Compound, Space group, Functional, Remark, Energy relative to the composition-weighted average of AlAs and AlSb in their F-43m forms [meV/atom]
Al4SbAs3, P-43m, LC-ωPBE, doubtful: it includes the strain energy of another functional's geometry, 32.64